Simulation summary

transition-state theory on optB88-vdW//r²SCAN+rVV10 gives the reaction OH* + toluidine → C7H8N* + H2O (toluidine = p-toluidine) on OH-terminated amorphous HfO2 (6.7 OH nm⁻²) (1.19 nm² cell, gas at 10 Pa) (remark: r2SCAN+rVV10 missed its lab check on sticking probabilities; one patch of a glass that a learned potential made) a log10 of the reverse rate constant in s⁻¹ at 250 °C of 12.9 and a log10 of the reactive uptake coefficient at 250 °C of -6.1. transition-state theory on HSE06-D3(BJ)//r²SCAN+rVV10 gives the reaction C10H23Si* + H2 → C10H24Si + H* at a full inhibitor layer of (dimethylamino)dimethyl(octyl)silane (bound by SiMe2(nOct)(NMe2) + H* → SiC10H23* + C2H7N; 2.8 per nm²) on OH-terminated amorphous SiO2 (4.1 OH nm⁻²) (1.45 nm² cell, gas at 10 Pa) (remark: r2SCAN+rVV10 missed its lab check on layers' densities and losses; one patch of a glass that a learned potential made; the reference surface relaxed to a lower form; the slab has a lower form) an Arrhenius activation energy of the gaseous product's desorption step, 250 °C of 1.02 eV and a 250 °C desorption rate constant of the gaseous product, as log10(k/s⁻¹) of 9.5.